Calculated properties

Q: What does r2SCAN-D4/SMD//B3LYP-D4 with no outer waters give for the aqueous conversion of [Ta(C3H6NO3)(OH)4] (octahedral, singlet, ligand bound by 1 alcohol O and 1 carboxyl O, protonated at amine N) to [Ta(C3H5NO3)(OH)3] (octahedral, singlet, ligand bound by 1 alcohol O, 1 amine N and 1 carboxyl O) (balanced by liquid water; ligand, in any protonation state: L-serinate) (remark: not checked against measurements)?
A: The standard free energy change ΔG° at 25 °C is -4.6 kJ/mol.